crystal, system, functional, remark, result
amorphous gallium zinc oxide with an atomic Ga:Zn ratio of 5:1, "Zn atom (bonded to 4 O; to 5 O without the defect; 3.94 Å from the defect) at an O vacancy (charge 0; the missing O was bonded to 3 Ga; nearest metals Ga at 1.5 Å, Ga at 1.6 Å, Ga at 2.2 Å, Ga at 3.4 Å and Ga at 3.7 Å)", LAK on r2SCAN geometries, such values missed their lab check; a learned potential made the glass, quadrupole coupling C_Q of ⁶⁷Zn 15.8 MHz
amorphous In-Zn oxide (In:Zn = 1:5), "Zn atom (bonded to 4 O; to 5 O without the defect; 2.54 Å from the defect) at an O vacancy (charge +2; the missing O was bonded to 4 Zn; nearest metals Zn at 1.9 Å, Zn at 2.0 Å, Zn at 2.1 Å, Zn at 2.5 Å and Zn at 2.9 Å)", HSE06 on r2SCAN geometries, such values missed their lab check; a learned potential made the glass, quadrupole coupling C_Q of ⁶⁷Zn -19.4 MHz
a-InGaZnO₄, "Zn atom (bonded to 4 O; 3.22 Å from the defect) at an O vacancy holding one H (charge -1; as H on metal; the missing O was bonded to 1 In, 1 Ga and 2 Zn; nearest metals Ga at 1.7 Å, Zn at 2.0 Å, Zn at 2.4 Å, In at 3.1 Å and Ga at 3.2 Å)", LAK on r2SCAN geometries, "such values missed their lab check; a learned potential made the glass; it may ionize in a larger cell; metals trap two of the electrons, and in HSE06 such forms are almost never as stable as charge +1", quadrupole coupling C_Q of ⁶⁷Zn 21.8 MHz
amorphous In-Ga-Zn oxide (In:Ga:Zn = 1:1:4), "Zn atom (bonded to 4 O; 3.51 Å from the defect) at interstitial H (charge -1; as H on metal; nearest metals Zn at 1.7 Å, Zn at 1.7 Å, In at 2.8 Å, Ga at 3.0 Å and Zn at 3.4 Å)", HSE06 on r2SCAN geometries, such values missed their lab check; a learned potential made the glass; usually not the lowest form at this charge, quadrupole coupling C_Q of ⁶⁷Zn 20.7 MHz
amorphous In-Ga-Zn oxide (In:Ga:Zn = 1:1:2), "Zn atom (bonded to 5 O; 2.64 Å from the defect) at interstitial H (charge +1; as a hydroxyl; nearest metals Zn at 2.4 Å, Zn at 2.6 Å, Zn at 2.9 Å, In at 2.9 Å and In at 3.4 Å)", LAK on r2SCAN geometries, such values missed their lab check; a learned potential made the glass, quadrupole coupling C_Q of ⁶⁷Zn 21.6 MHz
amorphous indium zinc oxide with an atomic In:Zn ratio of 1:1, "Zn atom (bonded to 4 O; 2.92 Å from the defect) at interstitial H (charge -1; as H on metal; nearest metals In at 1.8 Å, Zn at 2.3 Å, Zn at 2.7 Å, Zn at 2.9 Å and Zn at 3.0 Å)", LAK on r2SCAN geometries, such values missed their lab check; a learned potential made the glass; usually not the lowest form at this charge; includes a lasting rearrangement of the glass, quadrupole coupling C_Q of ⁶⁷Zn 25.9 MHz
amorphous gallium zinc oxide with an atomic Ga:Zn ratio of 1:5, "Zn atom (bonded to 4 O at 1.83 to 2.03 Å), quenched sample no. 2, free of defects", HSE06 on r2SCAN geometries, "such values missed their lab check; a learned potential made the glass; the sign means little, as η is near 1", quadrupole coupling C_Q of ⁶⁷Zn -27.0 MHz
amorphous gallium zinc oxide with an atomic Ga:Zn ratio of 1:2, "Zn atom (bonded to 4 O; 3.96 Å from the defect) at interstitial H (charge -1; as a hydroxyl; nearest metals Zn at 2.5 Å, Zn at 2.7 Å, Zn at 2.8 Å, Ga at 2.9 Å and Ga at 3.0 Å)", HSE06 on r2SCAN geometries, "such values missed their lab check; a learned potential made the glass; it may ionize in a larger cell; metals trap two of the electrons, and in HSE06 such forms are almost never as stable as charge +1", quadrupole coupling C_Q of ⁶⁷Zn 19.3 MHz
amorphous In-Zn oxide (In:Zn = 5:1), "Zn atom (bonded to 4 O at 1.93 to 2.10 Å), defect-free, quenched sample 2", HSE06 on r2SCAN geometries, "such values missed their lab check; a learned potential made the glass; the sign means little, as η is near 1", quadrupole coupling C_Q of ⁶⁷Zn 10.5 MHz
"amorphous mixed oxide of indium, gallium and zinc in the atomic proportions 3:1:1", "Zn atom (bonded to 4 O at 1.92 to 2.10 Å), quenched sample no. 1, free of defects", HSE06 on r2SCAN geometries, such values missed their lab check; a learned potential made the glass, quadrupole coupling C_Q of ⁶⁷Zn 29.8 MHz
amorphous indium zinc oxide with an atomic In:Zn ratio of 1:3, "Zn atom (bonded to 4 O; 2.81 Å from the defect) at an O vacancy holding two H (charge +2; as one H on metal and a hydroxyl; the missing O was bonded to 2 In and 2 Zn; nearest metals Zn at 1.8 Å, Zn at 2.3 Å, In at 2.5 Å, In at 2.6 Å and Zn at 2.8 Å)", r²SCAN, such values missed their lab check; a learned potential made the glass, quadrupole coupling C_Q of ⁶⁷Zn 19.4 MHz; field-gradient asymmetry η 0.31
"amorphous mixed oxide of indium, gallium and zinc in the atomic proportions 1:3:2", "Zn atom (bonded to 4 O; 2.39 Å from the defect) at interstitial H (charge +1; as a hydroxyl; nearest metals Ga at 2.3 Å, Zn at 2.4 Å, Zn at 2.7 Å, Zn at 2.7 Å and Ga at 3.2 Å)", HSE06 on r2SCAN geometries, such values missed their lab check; a learned potential made the glass, quadrupole coupling C_Q of ⁶⁷Zn 21.4 MHz
"amorphous mixed oxide of indium, gallium and zinc in the atomic proportions 1:3:6", "Zn atom (bonded to 5 O; 3.40 Å from the defect) at interstitial H (charge +1; as a hydroxyl; nearest metals Ga at 2.3 Å, Zn at 2.5 Å, In at 2.6 Å, In at 2.9 Å and Ga at 2.9 Å)", LAK on r2SCAN geometries, such values missed their lab check; a learned potential made the glass, quadrupole coupling C_Q of ⁶⁷Zn 19.4 MHz
amorphous Ga-Zn oxide (Ga:Zn = 2:1), "Zn atom (bonded to 5 O; 2.55 Å from the defect) at interstitial H (charge +1; as a hydroxyl; nearest metals Ga at 2.4 Å, Zn at 2.5 Å, Zn at 2.5 Å, Ga at 2.7 Å and Ga at 2.8 Å)", LAK on r2SCAN geometries, such values missed their lab check; a learned potential made the glass, quadrupole coupling C_Q of ⁶⁷Zn -27.0 MHz
"amorphous mixed oxide of indium, gallium and zinc in the atomic proportions 5:1:6", "Zn atom (bonded to 4 O; 3.99 Å from the defect) at an O vacancy holding one H (charge +1; as H on metal; the missing O was bonded to 4 In; nearest metals In at 1.9 Å, In at 2.3 Å, In at 2.3 Å, In at 2.4 Å and In at 3.8 Å)", LAK on r2SCAN geometries, such values missed their lab check; a learned potential made the glass, quadrupole coupling C_Q of ⁶⁷Zn -14.7 MHz
amorphous In-Ga-Zn oxide (In:Ga:Zn = 5:1:3), "Zn atom (bonded to 4 O at 1.91 to 2.21 Å), defect-free, quenched sample 1", r²SCAN, such values missed their lab check; a learned potential made the glass, quadrupole coupling C_Q of ⁶⁷Zn -26.8 MHz; field-gradient asymmetry η 0.78